Relaxed structures from a DFT study of (CH3)2NNH2 adsorbed on Rh(111) precovered with 9.9 CO per nm²

They can include metastable forms and reference structures, such as a clean host or a free molecule. Learned potentials proposed many of the starting structures, and made any amorphous part.

A slab (C12H8N2O10Rh64), relaxed in rev-vdW-DF2 with the first 32 atoms held:
96
Lattice="10.7803 0 0 -5.3901 9.336 0 0 0 25" pbc="T T F"
Rh 0 1.556 6
Rh 2.695 1.556 6
Rh 5.39 1.556 6
Rh 8.085 1.556 6
Rh -1.347 3.89 6
Rh 1.347 3.89 6
Rh 4.043 3.89 6
Rh 6.738 3.89 6
Rh -2.695 6.224 6
Rh 0 6.224 6
Rh 2.695 6.224 6
Rh 5.39 6.224 6
Rh -4.043 8.558 6
Rh -1.348 8.558 6
Rh 1.348 8.558 6
Rh 4.043 8.558 6
Rh 1.347 0.778 8.2
Rh 4.043 0.778 8.2
Rh 6.738 0.778 8.2
Rh 9.433 0.778 8.2
Rh 0 3.112 8.2
Rh 2.695 3.112 8.2
Rh 5.39 3.112 8.2
Rh 8.085 3.112 8.2
Rh -1.347 5.446 8.2
Rh 1.347 5.446 8.2
Rh 4.043 5.446 8.2
Rh 6.738 5.446 8.2
Rh -2.695 7.78 8.2
Rh 0 7.78 8.2
Rh 2.695 7.78 8.2
Rh 5.39 7.78 8.2
Rh 2.688 0.01 10.349
Rh -0.004 0.008 10.359
Rh 5.388 0.008 10.363
Rh -1.34 2.333 10.368
Rh 1.353 2.34 10.379
Rh 4.031 2.336 10.369
Rh 6.733 2.334 10.358
Rh 0.01 4.667 10.355
Rh 2.684 4.659 10.373
Rh 5.367 4.675 10.386
Rh 8.079 4.672 10.362
Rh -1.361 6.994 10.37
Rh 1.351 6.998 10.376
Rh 4.059 6.997 10.398
Rh 6.733 7.002 10.372
Rh 2.691 9.332 10.38
Rh -0.009 1.531 12.626
Rh 5.395 1.582 12.644
Rh -1.373 3.923 12.601
Rh 6.752 3.911 12.55
Rh -2.775 6.229 12.634
Rh -0.041 6.239 12.614
Rh 2.733 6.246 12.619
Rh -4.041 8.543 12.554
Rh -1.354 8.537 12.59
Rh 2.689 1.545 12.711
Rh 8.07 1.589 12.738
Rh 1.318 3.909 12.714
Rh 4.048 3.901 12.665
Rh 5.454 6.231 12.709
Rh 1.317 8.565 12.733
Rh 4.038 8.564 12.696
C 8.157 3.205 14.039
C -2.665 9.225 13.992
C 9.675 0.694 14.128
C 6.629 0.817 14.138
C 1.228 2.305 14.099
C 4.273 2.412 14.106
C -0.224 4.799 14.069
C 2.747 4.81 14.069
C 2.766 7.639 14.104
C -0.216 7.665 14.088
N -3.181 6.228 14.714
N 6.136 6.221 14.935
H 5.969 4.112 15.149
O 8.111 3.308 15.223
O -0.262 4.815 15.248
O 2.707 4.812 15.249
H -2.775 5.394 15.172
H -2.788 7.074 15.162
H 5.953 8.324 15.215
O -2.699 9.13 15.18
O 9.638 0.738 15.303
O 6.623 0.828 15.313
O 1.231 2.295 15.274
O 4.226 2.385 15.282
O 2.703 7.639 15.282
O -0.269 7.655 15.265
C 5.768 5.017 15.719
C 5.762 7.4 15.756
H 4.701 5.075 15.941
H 4.697 7.324 15.986
H 6.344 4.999 16.66
H 6.346 7.392 16.692

A slab (C12H8N2O10Rh64), relaxed in rev-vdW-DF2 with the first 32 atoms held:
96
Lattice="10.7803 0 0 -5.3901 9.336 0 0 0 25" pbc="T T F"
Rh 0 1.556 6
Rh 2.695 1.556 6
Rh 5.39 1.556 6
Rh 8.085 1.556 6
Rh -1.347 3.89 6
Rh 1.347 3.89 6
Rh 4.043 3.89 6
Rh 6.738 3.89 6
Rh -2.695 6.224 6
Rh 0 6.224 6
Rh 2.695 6.224 6
Rh 5.39 6.224 6
Rh -4.043 8.558 6
Rh -1.348 8.558 6
Rh 1.348 8.558 6
Rh 4.043 8.558 6
Rh 1.347 0.778 8.2
Rh 4.043 0.778 8.2
Rh 6.738 0.778 8.2
Rh 9.433 0.778 8.2
Rh 0 3.112 8.2
Rh 2.695 3.112 8.2
Rh 5.39 3.112 8.2
Rh 8.085 3.112 8.2
Rh -1.347 5.446 8.2
Rh 1.347 5.446 8.2
Rh 4.043 5.446 8.2
Rh 6.738 5.446 8.2
Rh -2.695 7.78 8.2
Rh 0 7.78 8.2
Rh 2.695 7.78 8.2
Rh 5.39 7.78 8.2
Rh 10.771 -0.001 10.37
Rh 4.032 2.338 10.355
Rh 6.732 2.345 10.367
Rh 9.422 2.338 10.351
Rh 1.344 2.351 10.392
Rh 0.017 4.663 10.39
Rh 2.675 4.667 10.395
Rh 5.392 4.668 10.373
Rh 8.074 4.672 10.369
Rh -1.348 7.007 10.38
Rh 1.339 7.01 10.355
Rh 4.035 7.008 10.379
Rh 6.726 7.012 10.352
Rh -2.688 9.334 10.373
Rh -0.005 9.331 10.376
Rh 2.698 9.328 10.376
Rh 5.407 1.549 12.606
Rh 8.069 1.548 12.62
Rh 0.003 1.56 12.575
Rh 2.687 1.564 12.591
Rh -1.345 3.909 12.605
Rh 4.037 3.909 12.635
Rh -2.694 6.227 12.638
Rh -0.002 6.212 12.629
Rh 2.691 6.216 12.628
Rh 5.382 6.223 12.633
Rh -4.047 8.577 12.583
Rh 1.349 3.845 12.735
Rh 6.735 3.894 12.657
Rh -1.379 8.582 12.666
Rh 1.348 8.557 12.651
Rh 4.073 8.574 12.677
C 4.082 2.358 13.998
C 9.383 2.351 13.97
C -4.048 7.021 14.025
C 1.345 7.005 14.039
C 6.753 0.752 14.086
C -1.375 5.499 14.059
C 4.011 5.461 14.07
C 6.727 3.917 14.508
C -1.432 8.625 14.511
C 4.133 8.634 14.521
N 1.098 3.927 15.032
H 1.367 1.342 15.104
H 0.09 3.712 15.1
O 4.12 2.301 15.181
O -1.349 2.368 15.166
H 1.231 4.928 15.238
O -1.356 5.463 15.246
O 1.345 6.941 15.232
O -4.049 7.119 15.206
O 6.741 0.776 15.264
O 4.029 5.476 15.254
O 6.725 3.932 15.656
O -1.451 8.642 15.66
O 4.163 8.668 15.67
N 1.803 3.192 15.969
C 1.434 1.805 16.107
H 0.459 1.676 16.61
H 2.22 1.296 16.677
H 2.528 4.924 16.909
C 2.254 3.894 17.158
H 3.142 3.382 17.55
H 1.46 3.903 17.931

A slab (C12H8N2O10Rh64), relaxed in rev-vdW-DF2 with the first 32 atoms held:
96
Lattice="10.7803 0 0 -5.3901 9.336 0 0 0 25" pbc="T T F"
Rh 0 1.556 6
Rh 2.695 1.556 6
Rh 5.39 1.556 6
Rh 8.085 1.556 6
Rh -1.347 3.89 6
Rh 1.347 3.89 6
Rh 4.043 3.89 6
Rh 6.738 3.89 6
Rh -2.695 6.224 6
Rh 0 6.224 6
Rh 2.695 6.224 6
Rh 5.39 6.224 6
Rh -4.043 8.558 6
Rh -1.348 8.558 6
Rh 1.348 8.558 6
Rh 4.043 8.558 6
Rh 1.347 0.778 8.2
Rh 4.043 0.778 8.2
Rh 6.738 0.778 8.2
Rh 9.433 0.778 8.2
Rh 0 3.112 8.2
Rh 2.695 3.112 8.2
Rh 5.39 3.112 8.2
Rh 8.085 3.112 8.2
Rh -1.347 5.446 8.2
Rh 1.347 5.446 8.2
Rh 4.043 5.446 8.2
Rh 6.738 5.446 8.2
Rh -2.695 7.78 8.2
Rh 0 7.78 8.2
Rh 2.695 7.78 8.2
Rh 5.39 7.78 8.2
Rh 2.688 0.01 10.349
Rh -0.005 0.008 10.358
Rh 5.388 0.007 10.363
Rh -1.34 2.333 10.368
Rh 1.352 2.34 10.379
Rh 4.031 2.336 10.369
Rh 6.733 2.334 10.358
Rh 0.01 4.667 10.355
Rh 2.684 4.659 10.373
Rh 5.368 4.675 10.387
Rh 8.079 4.671 10.362
Rh -1.361 6.993 10.37
Rh 1.351 6.998 10.376
Rh 4.059 6.997 10.398
Rh 6.733 7.002 10.372
Rh 2.691 9.332 10.381
Rh 6.752 3.91 12.549
Rh -0.01 1.53 12.626
Rh 5.395 1.582 12.643
Rh -1.373 3.923 12.6
Rh -2.776 6.229 12.634
Rh -0.041 6.239 12.614
Rh 2.733 6.245 12.619
Rh -4.042 8.543 12.554
Rh -1.355 8.536 12.59
Rh 2.689 1.544 12.711
Rh 8.07 1.589 12.738
Rh 1.318 3.909 12.714
Rh 4.047 3.9 12.664
Rh 5.454 6.231 12.709
Rh 1.317 8.565 12.733
Rh 4.037 8.563 12.696
C 8.16 3.202 14.039
C -2.667 9.223 13.992
C 9.68 0.689 14.129
C 6.629 0.817 14.138
C 1.227 2.304 14.099
C 4.27 2.409 14.105
C -0.223 4.799 14.069
C 2.748 4.81 14.069
C 2.764 7.638 14.105
C -0.217 7.665 14.088
N -3.182 6.227 14.713
N 6.136 6.217 14.934
H 5.969 4.107 15.144
O 8.115 3.306 15.222
O -0.262 4.814 15.248
O 2.708 4.811 15.249
H -2.774 5.393 15.172
H -2.789 7.073 15.162
H 5.956 8.32 15.223
O -2.701 9.128 15.18
O 9.643 0.733 15.304
O 6.623 0.828 15.313
O 1.231 2.295 15.274
O 4.223 2.382 15.281
O 2.702 7.638 15.282
O -0.27 7.655 15.265
C 5.77 5.011 15.716
C 5.76 7.393 15.759
H 4.703 5.068 15.943
H 4.694 7.32 15.982
H 6.349 4.992 16.655
H 6.338 7.379 16.698
